compound  space group  theory  result
Mn2PdAu2  #12  r2SCAN  intraband plasma frequency 4.00 eV; r.m.s. Fermi speed 5.35 ×10⁵ m/s; product of electrical resistivity ρ and carrier mean free path λ 17.7 ×10⁻¹⁶ Ω m²; ω_p,min 3.39 eV; highest plasma frequency ω_p in any direction 4.48 eV; resistivity × MFP along the best axis 14.5 ×10⁻¹⁶ Ω m²
Cs3Mg2CdCl9  #164  r2SCAN+rVV10  density of states effective mass for electrons 0.39 m₀; effective density of states at the conduction band edge at 300 K 6.2e+18 per cm³; gap to the next-higher conduction band 2.67 eV; hole effective mass m_p* 2.1 m₀; density of states effective mass of holes 7.6 m₀; effective DOS N_v (T = 300 K) 5.2e+20 per cm³
RbNTeO3F4  #2  r2SCAN  CBM effective mass 7.90 m₀
ScTiAu4  #123  r2SCAN  bulk modulus K 148 GPa
YAgGe  P-62m  r2SCAN  ΔH_f -0.7 eV per atom
Tl2CeNpSe4  #10  r2SCAN+rVV10  spontaneous magnetization 0.048 T
Ag3Mn4ZrO12  #204  r2SCAN+U  ΔH_f -1.6 eV per atom
NbNiPt6  #69  r2SCAN  average volume per atom 15 Å3/atom
Mn2HfTiO6  R3  r2SCAN+U  average Bader volume per Mn atom 10.2 Å3; average Bader volume per Hf atom 9.9 Å3; average Bader volume per Ti atom 6.9 Å3; average Bader volume per O atom 12.7 Å3
FeCuSb2  #164  r2SCAN  interband part of Im ε(ω) at a photon energy of 0.5 eV 88; interband part of Im ε(ω) at a photon energy of 0.75 eV 69; interband part of Im ε(ω) at a photon energy of 1 eV 50; interband part of Im ε(ω) at a photon energy of 1.25 eV 36; interband part of Im ε(ω) at a photon energy of 1.5 eV 32; interband part of Im ε(ω) at a photon energy of 2 eV 24
BaCaBi  #129  r2SCAN+rVV10  electric field gradient V_zz at Ba -1.27 ×10²¹ V/m²; (V_xx − V_yy)/V_zz at the Ba site 0.00; Ba NQCC (absolute value) 7.26 MHz; highest NQR transition frequency for Ba 3.63 MHz; electric field gradient V_zz at Ca -0.90 ×10²¹ V/m²; (V_xx − V_yy)/V_zz at the Ca site 0.00
Mg2NiRuSb2  #72  r2SCAN  mean Bader effective charge Q_B of Mg 1.59 e; mean Bader effective charge Q_B of Ni -0.52 e; mean Bader effective charge Q_B of Ru -1.05 e; mean Bader effective charge Q_B of Sb -0.81 e
Ti6V2Mo  #2  r2SCAN  average volume per atom 16 Å3/atom
Cu2NiV3(PO4)6  P1  r2SCAN+U  K/G 2.90; longitudinal acoustic velocity 7.38 km s⁻¹; sound velocity v_T (shear mode) 3.59 km s⁻¹; average sound velocity 4.03 km s⁻¹; Debye temperature θ_D 527 K; theoretical minimum κ_L 1.6 W/m·K
filled β-Mn-type Mo3Ni2N  -  r2SCAN  ΔH_f -0.3 eV per atom
orthorhombic copper germanate  -  r2SCAN  CBM effective mass 3.80 m₀